Calculated properties

At the r2SCAN+rVV10 level, HfZrN<sub>2</sub> (I4<sub>1</sub>/amd) shows a D(E) averaged from about 0.2 eV below to about 0.2 eV above E<sub>F</sub> of 0.293 states/eV per atom.
According to WC, D022 TaNi<sub>3</sub> (-3.6% biaxial strain parallel to (001), zero out-of-plane strain) has a D(E) averaged from about 0.2 eV below to about 0.2 eV above E<sub>F</sub> of 0.343 states/eV per atom and an average v<sub>F</sub> of 4.663 10⁵ m/s.